Calculated properties

| Crystal | Symmetry | Method | Result |
|---|---|---|---|
| scheelite zirconium germanate | - | r2SCANh | calculated Eg^dir 5.73 eV; calculated density 6.07 g cm⁻³; energy above the lowest-energy combination of other phases -17 meV per atom |
| MgCoO2 | P21/m | r2SCAN+U | calculated Eg^dir 2.99 eV |